{"compound": "Cu12Si3S8", "space_group": "Fm-3m", "system": "element: Si", "method": "an NMR calculation (GIPAW in PBEsol)", "max. shielding span Ω(²⁹Si) [ppm]": 0}